Simulation summary

Q: What does r2SCAN+DMFT at 600 K with a fixed double counting give for Co3TiO8 [P21/c] (double counting: fixed, bands: r2scan, kelvin: 600)?
A: The sensitivity of the electrical resistivity to a factor-of-ten decrease in the assumed scattering rate is 25 % and the paramagnetic-state electron thermal conductivity at 600 K from dynamical mean-field theory is 3.0 W/(m K).

Q: What does r2SCAN+DMFT at 600 K with a fixed double counting give for Rh₃Cr [P6₃/mmc] (double counting: fixed, bands: r2scan, kelvin: 600)?
A: The sensitivity of the electrical resistivity to a factor-of-ten decrease in the assumed scattering rate is 67 %.

Task: estimate the r2SCAN+DMFT at 600 K with a fixed double counting result for TiMnCo4Zn2 [P4/mmm] (double counting: fixed, bands: r2scan, kelvin: 600).
Answer: sensitivity of the electrical resistivity to a factor-of-ten decrease in the assumed scattering rate 24 % and paramagnetic-state electron thermal conductivity at 600 K from dynamical mean-field theory 7.5 W/(m K)

Task: estimate the r2SCAN+DMFT at 600 K with a fixed double counting result for Mn₈GeSbTe₄ [Cmmm] (double counting: fixed, bands: r2scan, kelvin: 600).
Answer: sensitivity of the electrical resistivity to a factor-of-ten decrease in the assumed scattering rate 2 %, paramagnetic PF (DMFT, 600 K) 1.5 μW/(cm K²) and paramagnetic-state electron thermal conductivity at 600 K from dynamical mean-field theory 1.2 W/(m K)

Q: What does r2SCAN+DMFT at 600 K with a fixed double counting give for Γ-Zn₉Fe₄?
A: The sensitivity of the electrical resistivity to a factor-of-ten decrease in the assumed scattering rate is 1 % and the paramagnetic-state electron thermal conductivity at 600 K from dynamical mean-field theory is 9.2 W/(m K).

Q: What does r2SCAN+DMFT at 600 K with a fixed double counting give for V₂Ru₃O₁₀ [P4₂/mnm] (double counting: fixed, bands: r2scan, kelvin: 600)?
A: The sensitivity of the electrical resistivity to a factor-of-ten decrease in the assumed scattering rate is 53 %.

Q: What does r2SCAN+DMFT at 600 K give for Cu₇O₈ [Immm] (double counting: following, bands: r2scan, kelvin: 600)?
A: The sensitivity of the electrical resistivity to a factor-of-ten decrease in the assumed scattering rate is 21 % and the paramagnetic-state electron thermal conductivity at 600 K from dynamical mean-field theory is 3.1 W/(m K).

Task: estimate the r2SCAN+DMFT at 600 K result for Ni₄LiO₅ [I4/m] (double counting: following, bands: r2scan, kelvin: 600).
Answer: sensitivity of the electrical resistivity to a factor-of-ten decrease in the assumed scattering rate 6 % and paramagnetic-state electron thermal conductivity at 600 K from dynamical mean-field theory 3.4 W/(m K)

Q: What does r2SCAN+DMFT at 600 K with a fixed double counting give for iron monostannide (FeSn) [P4/mmm] (double counting: fixed, bands: r2scan, kelvin: 600)?
A: The sensitivity of the electrical resistivity to a factor-of-ten decrease in the assumed scattering rate is 56 %.

Task: estimate the r2SCAN+DMFT at 600 K with J = 0.9 eV result for vanadium monoxide (VO) [R-3] (j: 0.9, double counting: following, bands: r2scan, kelvin: 600).
Answer: sensitivity of the electrical resistivity to a factor-of-ten decrease in the assumed scattering rate 0.00 %, paramagnetic PF (DMFT, 600 K) 1.8 μW/(cm K²) and paramagnetic-state electron thermal conductivity at 600 K from dynamical mean-field theory 1.9 W/(m K)

Q: What does r2SCAN+DMFT at 600 K with a fixed double counting give for Mn4Al3Si5 [P4mm] (double counting: fixed, bands: r2scan, kelvin: 600)?
A: The sensitivity of the electrical resistivity to a factor-of-ten decrease in the assumed scattering rate is 56 %.

Task: estimate the r2SCAN+DMFT at 600 K with a fixed double counting result for L12 Mn₃Sb [Pm-3m].
Answer: sensitivity of the electrical resistivity to a factor-of-ten decrease in the assumed scattering rate 0.00 %, paramagnetic PF (DMFT, 600 K) 0.5 μW/(cm K²) and paramagnetic-state electron thermal conductivity at 600 K from dynamical mean-field theory 7.1 W/(m K)